Calculated properties

| formula | space group | system | method | remark | result |
|---|---|---|---|---|---|
| vanadium-on-zirconium defect in a suspended monolayer of 1T-ZrSe2 | - | - | rev-vdW-DF2 | depends on the cell's size; such values missed their lab check | (2+/0) thermodynamic transition level above the valence band edge -0.55 eV; (2+/0) thermodynamic transition level below the conduction band edge 1.01 eV; ε(+2/0) − E_vac -6.31 eV |
| slab model of the antipolar orthorhombic Pbca HfO2 (210) surface (free-standing, 8 cation layers) | - | reference cell for hkl: 10.0 × 5.2 × 5.0 Å, adsorbate loading per face: 6 H2O per 73 Å² | LDA on r2SCAN+rVV10 geometries | not checked against measurements; sensitive to the arrangement of H | unsigned vacuum potential jump ΔV_vac between opposite faces 0.00 eV |
| Ni(EtCp)2 adsorbed on Al/Ni-terminated NiAl(110) precovered with 21.9 Ni per nm² | - | periodic surface cell of 1.64 square nanometres | optB88-vdW//rev-vdW-DF2 | the same calculation in rev-vdW-DF2 missed its lab check on clean surfaces; the program warned about an electronic state | adsorption energy E_ads (negative = bound) -2.42 eV |
| H out-diffusion at the N-terminated ε-TaN(10-11) surface | - | 1.2 H nm⁻², initial state: lowest-energy site 2.15–4.3 Å deep, final state: lowest-energy site ≤ 2.15 Å deep | rev-vdW-DF2 | not checked against measurements; the saddle leads to a state with a displaced host atom; not the effective barrier, as the route passes a lower minimum that would trap the atom | transition-state energy relative to the initial state, excluding zero-point energy 1.14 eV |
| gaseous GeMe3(OCH2CF3) | - | name: trimethyl(2,2,2-trifluoroethoxy)germane | G0W0@ωB97X-D3(BJ)//ωB97X-D3(BJ) | - | vertical ionization energy from occupied level 7 (counted from the HOMO, degenerate levels as one) 14.7 eV; vertical ionization energy from occupied level 8 (counted from the HOMO, degenerate levels as one) 14.9 eV; vertical ionization energy from occupied level 9 (counted from the HOMO, degenerate levels as one) 15.3 eV; vertical ionization energy from occupied level 10 (counted from the HOMO, degenerate levels as one) 15.5 eV; vertical ionization energy from occupied level 11 (counted from the HOMO, degenerate levels as one) 16.2 eV; vertical ionization energy from occupied level 12 (counted from the HOMO, degenerate levels as one) 16.7 eV |
| pristine GaAs (110) facet | - | surface As atom (bonded to 3 Ga, and to Ti of the adsorbate; 0.2 Å below the adsorbate-free surface's top heavy atom) beside the adsorbed product of the step Ti(NMe2)4 → Ti(NMe2)3* + NMe2*, adsorbate coverage of 0.74 per nm² | r2SCAN on r2SCAN+rVV10 geometries | the product may have lower forms | Bader charge on As in the ground state -0.88 e; Q_Bader of As (final state, incl. core-hole charge) -0.88 e |
| the first transition state in the aqueous cleavage of the In-N bond of InF2(H2O)-NHIn(OH)2(H2O) (a cluster model of InN) by HCl | - | 3 further explicit waters, etchant at 1 mol/L, its parts already together, a path on which the metal first binds the new group; at this point: In-Cl forms | ωB97M-V/SMD//B3LYP-D4 | - | In(central)–N(leaving) Wiberg index 0.46; IAO charge on the central In atom 1.52 e; IAO charge on the leaving N -1.00 e; Wiberg bond index of the forming In–Cl bond 0.31 |
| amorphous In-Ga-Zn-O (In:Ga:Zn = 3:2:1) | - | In atom (with a share of the trapped electrons; neighbours O at 2.16, 2.17, 2.21, 2.22 and 2.28 Å; nearest metal In at 2.92 Å; 4.47 Å from the defect) at interstitial H (charge -1; as a hydroxyl; nearest metals Ga at 2.3 Å, Ga at 2.5 Å, In at 2.6 Å, In at 3.1 Å and In at 3.2 Å) | LAK on r2SCAN geometries | such values missed their lab check, which had only other elements; a learned potential made the glass; metals trap two of the electrons, and in HSE06 such forms are almost never as stable as charge +1; includes a lasting rearrangement of the glass | ¹¹⁵In quadrupolar coupling constant C_Q -103 MHz; asymmetry η_Q of the quadrupole coupling tensor 0.60 |
| 3C-SiC | F-43m, no. 216 | antisite C on the Si sublattice next to Al replacing Si (CSi–AlSi), 3C polytype, charge 0, spin 1/2, about Cs symmetry, nucleus: C with 1 C at 1.69 Å and 3 Si at 1.92 to 1.93 Å, 2.6 Å from the atom with the most spin | DD-PBE0 on HSE06 geometries | - | carbon-13 contact hyperfine coupling 22.6 MHz; anisotropic ¹³C HFC A_aniso (A∥ = A_iso + 2A_aniso) 6.13 MHz; integrated spin magnetization in the atom's Voronoi volume 0.054 electrons |
| In2O3 with an amorphous structure | - | one He atom, guest stationary in the most stable position of one cell, its centre 2.41 Å from the nearest atom of the empty glass, nearest guest–host pair He–O at 2.50 Å | r2SCAN+rVV10 | a learned potential made the glass | Bader charge on He -0.03 e; largest shift in position of a host atom 0.09 Å; ΔE_strain of the amorphous host 0.02 eV |
| amorphous In-Ga-Zn oxide (In:Ga:Zn = 2:3:1) | - | O atom (bonded to 1 In and 2 Ga; 2.63 Å from the defect) at an O vacancy (charge +2; the missing O was bonded to 2 In and 1 Ga; nearest metals In at 1.7 Å, Ga at 2.1 Å, In at 2.5 Å, Ga at 2.8 Å and Zn at 3.0 Å) | LAK on r2SCAN geometries | such values missed their lab check; a learned potential made the glass; includes a lasting rearrangement of the glass | oxygen-17 quadrupolar coupling C_Q 5.19 MHz |
| cubic Cu | Fm-3m, no. 225 | Rh in solid solution | r2SCAN | this method missed its lab check on differences between solutes | Q_vac (equilibrium, from the most stable site) 2.41 eV |
| vacuum-separated ZrO2 (001) slab containing 6 cation planes and constructed from the non-centrosymmetric orthorhombic structure (space group Pca2_1) | - | polar axis c, 1×2 cell, with 2 × (OH⁻ added on the positive face and H⁺ added on the negative face), doped with 1 N for O and 1 F for O per 53 Å² cell, dopants in the middle layers | r2SCAN on r2SCAN+rVV10 geometries | not checked against measurements; sensitive to the arrangement of H; its sign can depend on which middle layer the dopants took | dopant-induced shift in the vacuum-level step ΔE_vac (P+ surface minus P− surface) -0.13 eV |
| the reaction NiCp(NO)* → Ni(Cp)* + NO* on Ni-terminated δ-Ni2Si(100) (axes b < a < c) precovered with 7.6 H per nm² | - | 1.05 nm² cell | harmonic transition-state theory on optB88-vdW//rev-vdW-DF2 | the same calculation in rev-vdW-DF2 missed its lab check on clean surfaces' barriers; the layer rearranges into a higher form than its reference, and a lower one may exist; may be too fast, as any rise to the separated fragments isn't counted | log10 of the forward rate coefficient in s⁻¹ at 200 °C 7.1; log10 of the forward rate coefficient in s⁻¹ at 300 °C 8.2; log10 of the forward rate coefficient in s⁻¹ at 400 °C 9.0; log10 γ (reaction probability per gas-phase collision with the surface, no blocking by the layer, 300 °C) 0.0 |
| O interstitial near the amorphous HfO2/amorphous SiO2 interface | - | interface 2, 1.0 Å into a-HfO2, bonds to 2 Hf + 1 O (q = +2) and to 2 Hf + 1 Si (q = -2) | HISS | one site in one model; the defect moves or rebonds away from this site; the same calculation in HSE06 missed its lab check | ε(+2/0) − E_VBM, a-HfO2 1.51 eV |
| a single Zr adatom at a close-packed step of Nb(110) | - | - | transition-state theory on PBEsol | the same calculation in r2SCAN+rVV10 missed its lab check on barriers | interlayer mass-transport rate per path, hopping mechanism, downward, at 25 °C 2.1e-11 s⁻¹; interlayer mass-transport rate per path, hopping mechanism, downward, at 100 °C 8.9e-07 s⁻¹; interlayer mass-transport rate per path, hopping mechanism, downward, at 250 °C 0.17 s⁻¹; interlayer mass-transport rate per path, hopping mechanism, downward, at 400 °C 140 s⁻¹ |
| gaseous BCl2(hmds) | - | name: (bis(trimethylsilyl)amino)dichloroborane | PBE0-D3(BJ)//ωB97X-D3(BJ) | not checked against measurements; the ion is at best metastable; a dipole-bound anion wouldn't show in this basis | EA_adiab 0.13 eV |
| amorphous In-Ga-Zn-O (In:Ga:Zn = 1:4:1) | - | Zn atom (bonded to 4 O; 2.31 Å from the defect) at interstitial H (charge +1; as a hydroxyl; nearest metals Ga at 2.3 Å, Zn at 2.3 Å, Ga at 2.4 Å, Ga at 2.5 Å and In at 2.8 Å) | LAK on r2SCAN geometries | such values missed their lab check; a learned potential made the glass | zinc-67 quadrupolar coupling C_Q 29.9 MHz |
| gaseous hydroxytrimethylsilane (SiMe3(OH)) | - | C atom (bonded to 3 H and Si; one of 3 alike), isolated molecule | all-electron r2SCAN ΔSCF on r2SCAN+rVV10 geometries | - | ΔE_B(C 1s) relative to C bound to 4 H in CH4(g) -0.97 eV |
| single In adatom on bare CoSi2(111), ending in a Si-Co-Si trilayer | - | - | r2SCAN+rVV10 | - | minimum adatom–Co distance at the TS of the lowest-barrier hop 2.75 Å; height above the topmost atom of the clean surface at the saddle point of the lowest-barrier hop 1.93 Å; q_Bader(TS), lowest-barrier hop 0.47 e; magnitude of the Hirshfeld atomic spin population N↑ − N↓ of the adatom at the easiest hop's saddle point 0.00 μ_B |
| cubic Rh | Fm-3m, no. 225 | pair of hydrogen and oxygen interstitials, 108-site supercell, H–O distance 2.20 Å, no shared host neighbors, H coordinated by 3 Rh and O by 4 Rh | PBEsol on rescaled r2SCAN geometries | not checked against measurements | binding energy (positive for attraction) -0.137 eV |
| rutile SnO2 | P42/mnm, no. 136 | Os replacing Sn (OsSn), spin state with total moment 1 μB for defect charge +3 and 0 μB for defect charge +2 | DD-r2SCAN | a lower electronic state was found; such values missed their lab check | vertical PL energy, conduction band electron captured by the defect at q = +3 2.62 eV; Franck-Condon photoionization energy for hole release from charge +3 1.37 eV |
| MoS2 | P63/mmc | 2H polytype, in tension along [0001], other stresses relaxed | r2SCAN+rVV10 | - | effective elastic modulus of the slowest sound wave at tensile strain ε = 8.8% 2.7 GPa |
| rutile GeO2 | P42/mnm | Ta on Ge's site, net spin 0 μB at charge +1 and 1 μB at charge 0 | HSE06 | such energies were too low in their lab check | vertical photoionisation energy for electron release from charge state 0 0.91 eV; vertical emission energy for radiative hole capture at charge state 0 2.86 eV |